CuS₇SiY₃ (10-10) (P6₃, No. 173) | r²SCAN | surface energy 0.67 J/m2